Simulation summary

formula  space group  functional  result
V$_7$Sb$_3$O$_{24}$  P1  HSE  theoretical E$_g$ (direct) 2.34 eV; theoretical band-gap energy (incl. SOC) 2.32 eV
HfTaVO$_6$  P4$_2$nm  HSE  largest absolute integrated magnetization in any V atomic sphere 1.56 μB
Ba$_4$PbTi$_3$O$_{12}$  Im-3m  HSE  theoretical E$_g$ 2.93 eV
SrPt5Ge2  Immm  r²SCAN  theoretical E$_g$ 0.00 eV